Ba2LaFe3O9 (10-11) surface (No. 164), Ba-terminated, with O beneath, from the bulk band edges; HSE; IP: 5.4 eV
Pb4Zr3TiO12 (I4mm), (100) surface, ending in half a plane of Pb4O4 over Zr3TiO8, from the bulk band edges; HSE; IP: 6.0 eV
FeGa2Se4 (P-42m), (001) surface, ending in half a plane of Fe over 2 Se, from the bulk band edges; HSE; IP: 6.9 eV
zinc-blende magnesium selenide (211) surface (No. 216), terminated by a half layer of MgSe, with MgSe beneath, from the bulk band edges; HSE; IP: 7.5 eV
Sr2Fe2OSe2F2 (I4/mmm), (103) surface, ending in Se over F, from the bulk band edges; r²SCAN; IP: 3.9 eV
BaAg2SnS4 (001) surface (No. 23), Ag-terminated, with 2 S beneath, from the bulk band edges; HSE; IP: 5.2 eV
Ba8Sb4H2O (101) surface (No. 139), BaO-terminated, with Ba beneath, from the bulk band edges; r2SCAN+rVV10; IP: 2.4 eV
Na4UO5 (110) surface (No. 87), Na-terminated, with O beneath, from the bulk band edges; HSE; IP: 5.3 eV
Cd2TeSe (P-4m2), (001) surface, ending in half a plane of Cd over Se, from the bulk band edges; r2SCAN+rVV10; IP: 5.5 eV
sulvanite-type Cu3TaS4 (P-43m), (110) surface, ending in half a plane of Cu2S2 over CuTaS2, from the bulk band edges; HSE; IP: 5.5 eV
SrGa4O7 (C2/c), (31-1) surface, ending in O over GaO, from the bulk band edges; r²SCAN; IP: 7.1 eV
ordered Hf0.75Zr0.25O2 (11-2) surface (No. 2), terminated by 2 O, with 2 O and 2 O beneath, from the bulk band edges; HSE; IP: 7.9 eV